First-principles data

* amorphous InGaZnO4, Ga atom (bonded to 5 O; 3.43 Å from the defect) at interstitial H (charge -1; as H on metal; nearest metals Zn at 1.7 Å, In at 1.8 Å, Ga at 2.9 Å, Zn at 3.0 Å and In at 3.2 Å): DFT (r2SCAN) (remark: not checked against measurements; a learned potential made the glass; usually not the lowest form at this charge; includes a lasting rearrangement of the glass; without the cell's charged background, about 0.2 eV higher per unit of positive charge; with the core hole its sign may differ) initial-state ΔBE(Ga 1s) vs. the Ga mean in the defect-free film 0.34 eV, initial-state Ga 1s core-level binding energy shift relative to the same atom in the defect-free structure 0.03 eV